Simulation summary

pristine Rh(111), C atom (bonded to H, 2 C and Zr; one of 5 alike) of intact adsorbed ZrCp(NMe2)3, coverage 1.01 per nm² by r²SCAN ΔSCF on r²SCAN+rVV10 geometries (remark: its lab check passed, but had no case like this; the hole is probably overscreened in this small cell; a charge-transfer final state, so the main line may lie higher) → C 1s core-level binding energy (CLBE, Fermi-level reference, aligned to one measured peak) 285.07 eV